Simulation summary

optB88-vdW gives CaPtSi (P4/nmm) an electronic density of states near the Fermi level (within about 0.4 eV) of 0.578 states/eV per atom.